Computed values

Calculations on a surface Mo atom (bonded to O and 10 Mo, and to 2 C of the adsorbate; 0.9 Å below the adsorbate-free surface's top heavy atom) beside intact adsorbed RuCpEt(CO)2 on (110) surface of molybdenum with a 2×1 superstructure of oxygen in threefold hollows at half-monolayer coverage (areal coverage of 0.89 per square nanometer) with r2SCAN+rVV10 yield a Mo–O bond length of 2.13 Å, a smallest bond length d(Mo–Mo) of 2.58 Å, a d_max(Mo–Mo) of 3.42 Å, a shortest surface–adsorbate Mo–C distance of 2.26 Å and a maximum Mo–C bond distance to the adsorbate of 2.30 Å.